Simulation summary

Crystal & Symmetry & Method & Result \\
\hline
ThPdSn & F-43m & r²SCAN & density 9.75 g cm⁻³; energy relative to competing phases -116 meV per atom; cohesion energy 5.39 eV per atom \\
KNiCrF6 & P-31c & r2SCAN+U+rVV10 & volume 14.7 Å3/atom \\